Simulation summary

CaIrGe2 in Cmcm by r²SCAN => field gradient Vzz (Ca) 1.65 ×10²¹ V/m², field gradient's asymmetry (Ca) 0.02, quadrupole coupling size (Ca) 1.63 MHz, highest NQR line (Ca) 0.349 MHz
Sc4RhPd2Au in R-3m by r²SCAN => colour CIELAB (L*) 74, colour CIELAB (a*) -3, colour CIELAB (b*) 29, colour CIELAB (C*) 29